DFT results

formula  symmetry  system  method  remark  result
SnCd4Se2Te3  R3m  -  DFT (PBEsol)  doubtful  density of states within about 0.2 eV of the Fermi level 0.140 states/eV per atom
W4N3  Cmmm, no. 65  -  DFT (PBEsol)  -  volume 10.9 Å³ per atom
calcite-type FeBO3  R-3c  -1% uniaxial strain along [0001]  r2SCAN meta-GGA  -  net moment 0.00 μB per atom
half-Heusler LuNiSb  F-43m, no. 216  -  DFT (PBEsol)  -  theoretical smallest direct gap 1.230 eV